First-principles data

Compound & System & Method & Remark & Electric quadrupole coupling constant C_Q of the O-17 nucleus [MHz] \\
\hline
amorphous InGaZnO4 (cooled at 3 K/ps) & O atom (bonded to 2 In and 2 Zn at 1.94 to 2.27 Å), defect-free, quenched sample 5 & LAK on r2SCAN geometries & such values missed their lab check; a learned potential made the glass & 2.28 \\